HSE06 (partly with r2SCAN force constants) + T-matrix and Boltzmann transport gives a Fe atom occupying a Ge lattice site in zinc-blende GeSi (modeled as ordered, spin-1/2 defects of charge -1 at 1 × 10²⁶ m⁻³, scattering by free carriers omitted) (remark: the same calculation in r2SCAN missed its lab check on dopants that give free carriers; leaves out scattering by the defect's spin or reorientation; rough, as its electronic state depends on the k-points; the real, disordered material conducts heat much less well) a relative reduction in κph (300 K) of 77 % and a defect-induced thermal resistivity at 300 K of 25 m K/kW. r2SCAN ΔSCF predicts that the C–vacancy complex (C_O–Va_O) in α-alumina (space group R-3c) (charge +2, atom: C with 1 O at 1.75 Å and 3 Al at 1.96 to 2.13 Å, part of the defect) (remark: such values missed their lab check; less sure, as charge may have moved towards the hole) has a C 1s core-level shift with respect to C_Al in the +1 charge state of -7.32 eV and a final-state screening term in ΔEB(C 1s) relative to C_Al(q = +1) of -0.95 eV. PBE0-D3(BJ)//ωB97X-D3(BJ) predicts that CHF2⁻ formation from gaseous CH2FCHF2 by electron-induced dipolar dissociation with loss of CH2F⁺ (parent molecule: 1,1,2-trifluoroethane) (remark: not checked against measurements) has a thermodynamic energy threshold E_thr at 0 K of 12.50 eV. ωB97X-D3(BJ) gives gaseous TaCl4(dmp) (name: tetrachloro(3-dimethylaminopropyl)tantalum) a ZPVE of 4.812 eV. r2SCAN+rVV10//rev-vdW-DF2 gives the surface reaction SiBrCH3_ads → CH3_ads + SiBr_ads on tetragonal WSi2(112), Si termination (remark: the same calculation in rev-vdW-DF2 missed its lab check; a much lower path may exist) a reaction barrier measured from the adsorbed reactant of 1.37 eV. RPBE//rev-vdW-DF2 gives NH2-covered Co/Si-terminated CoSi2(110) (A = 1.21 nm²) (remark: not checked against measurements) an average formation energy per adsorbate at a coverage of 13.2 nm⁻², relative to gas-phase NH3 and H2 of 0.31 eV. DFT-PBEsol gives rhodium-on-aluminum-site plus aluminum monovacancy pair in rhodium aluminide (space group Pm-3m) (remark: the same calculation in r2SCAN missed its lab check on diffusion in compounds) a migration barrier Em of 2.01 eV and an activation energy for diffusion (formation + migration), stoichiometric crystal at 300 °C of 5.42 eV. transition-state theory on r2SCAN+rVV10 gives tricarbonyl(trimethylenemethane)ruthenium adsorbed on a full inhibitor layer of pyridine (bound by pyridine → C5H4N* + ½ H2; 4.7 per nm²) on bare W(110) surface (1.48 nm² supercell, gas pressure 10 Pa) (remark: not checked against measurements; with estimated vibrations) a log10 of the equilibrium fractional coverage by the intact molecule at 250 °C, ignoring reactions of -9.7. LAK predicts that Ta5N6 (space group P63/mcm) (r²SCAN geometry) has an average carrier speed at the Fermi level of 3.43 ×10⁵ m/s. rev-vdW-DF2 gives the surface reaction SiBr2Cl2_ads → SiBr2Cl_ads + Cl_ads on C54-type TiSi2(131) terminated by both Si and Ti atoms (axis convention a < b < c) (remark: this method missed its lab check; it probably has a faster way to split) a reaction barrier measured from the adsorbed reactant of 0.03 eV and an apparent activation energy relative to the gas-phase reactant of -0.85 eV. a mean-field microkinetic model on RPBE//rev-vdW-DF2 (worse than guessing on published processes) gives thermal atomic layer deposition of Rh on Rh(111) from Rh(CH2CHCH2)(CO)2 and HCOOH, with Rh(CH2CHCH2)(CO)2 dosed first (doses: 10 Pa for 2 s then 100 Pa for 10 s, with 5 s purges) (remark: this model missed its lab check; the model has no sink for the precursor's carbon, so any that stays limits growth; unlimited, CVD-like growth from an endless supply of gas, with solid C favoured) a net number of Rh atoms deposited per unit area per cycle at 200 °C of 0.59 atoms/nm², a net number of Rh atoms deposited per unit area per cycle at 300 °C of 64 atoms/nm² and a net number of Rh atoms deposited per unit area per cycle at 400 °C of 360 atoms/nm². DD-PBE0 on HSE06 geometries gives the Sn–vacancy complex (Sn_Si–Va_O) in α-quartz silica (space group P3221) (charge +1, spin 1/2, about C1 symmetry, nucleus: Si with 4 O at 1.60 to 1.62 Å, 3.29 Å from the atom with the most spin) (remark: this charge is never the stable one) a ∫(ρ↑ − ρ↓) dV over the atom's Voronoi cell of 0.005 electrons. hybrid DFT (HSE06) gives the O-site F dopant in low-density a-InGaZnO4 (5.53 g/cc) (original O-site coordination: 1 Zn + 2 In at 1.96, 2.05 and 2.07 Å, respectively) (remark: a learned potential made the glass; not checked against measurements; one site in one model; the ion has left its site, so it's more like an interstitial near a neutral vacancy) an E_CBM - E(+/-) of -0.16 eV. scalar-relativistic Hartree-Fock gives a free pair of neutral sulfur and osmium atoms (lowest-energy state found, zero impact parameter, as a function of c.m. collision energy) (remark: not checked against measurements) an apsis of the collision at 300 eV of 0.824 Å, an apsis of the collision at 1000 eV of 0.587 Å and an apsis of the collision at 3000 eV of 0.4141 Å. RPBE//rev-vdW-DF2 predicts that the dissociation of adsorbed BC into adsorbed B and C on the Al-terminated (110) surface of Al3Ta (remark: not checked against measurements) has a reaction energy with each species adsorbed separately of 1.70 eV. HSE06 ΔSCF on r2SCAN geometries gives a metal with a share of the trapped electrons at an O vacancy (charge 0) in non-crystalline In-Ga oxide of metal composition In:Ga = 1:5 (remark: not checked against measurements; a learned potential made the glass; some sites include a lasting rearrangement of the glass) a Ga 2p XPS binding-energy shift from the element's average in the defect-free film (mean over 12 Ga-occupied sites) of -0.39 eV, a ΔEB(Ga 2p) relative to the Ga average in the defect-free film (minimum of 12 Ga sites) of -0.67 eV, a Ga 2p BE shift vs. the defect-free film's Ga mean (highest of 12 sites occupied by Ga) of 0.04 eV, a 1σ spread of the Ga 2p core-level binding-energy shift over 12 sites where that atom is Ga of 0.24 eV, a mean Ga 2p core-level binding-energy shift over the 8 sites bonded to 3 O (relative to the Ga mean in the defect-free film) of -0.37 eV and a mean Ga 2p core-level binding-energy shift over the 4 sites bonded to 4 O (relative to the Ga mean in the defect-free film) of -0.42 eV.